Simulation summary

## bare wurtzite ZnO(10-10), ordered monolayer of the thiol C12H26S (R-SH → RS* + H*, R = dodecyl, H* on a surface anion), 1-molecule cell, 2.98 molecules/nm²
optB88-vdW on rev-vdW-DF2 geometries results
remark: not checked against measurements
SAM formation energy per molecule vs the unfunctionalized surface and gas-phase precursor (negative if exothermic): -3.27 eV

## the reaction CH3C(CH2)OH* → CH3C(CH)OH* + H* on Ru(10-15)
optB88-vdW//rev-vdW-DF2 results
remark: the same calculation in rev-vdW-DF2 missed its lab check
reaction barrier measured from the adsorbed reactant: 0.59 eV
apparent activation barrier, referenced to the gas-phase reactant: -1.34 eV

## ordered Hf0.5Zr0.5O2 (P21), interstitial silicon atom (Si(i)), atomically ordered alloy
r²SCAN with HSE06 band edges results
remark: a lower state may be missing
ZPL energy for hole capture by the +2 charge state: 3.49 eV
Franck–Condon shift for hole capture at charge +2: 1.72 eV
PL band width W(300 K) for hole capture by the +2 state: 0.85 eV

## [Bi(C3H4N2)(OH)(H2O)4]2+ cation in aqueous media, pentagonal pyramidal, singlet, ligand bound by 1 ring N, protonated at ring N; ligand, in any protonation state: pyrazole
ωB97M-V/SMD//B3LYP-D4 with no outer waters results
IAO charge on Bi: 1.77 e
intrinsic atomic orbital charge on the pyrazole ligand: 0.24 e
mean q_IAO per H₂O ligand: 0.13 e
IAO partial charge of the OH ligand: -0.52 e
max q_IAO(H): 0.433 e